At the r²SCAN level, a Ga atom (bonded to 4 O; 2.76 Å from the defect) at interstitial H (charge -1; as H on metal; nearest metals Ga at 1.8 Å, In at 2.0 Å, Ga at 2.8 Å, Ga at 3.0 Å and Ga at 3.2 Å) in amorphous In-Ga-Zn oxide (In:Ga:Zn = 2:3:1) (remark: such values missed their lab check; a learned potential made the glass; usually not the lowest form at this charge) shows a ⁷¹Ga C_Q of 18.9 MHz and an asymmetry parameter η of the electric field gradient tensor of 0.63.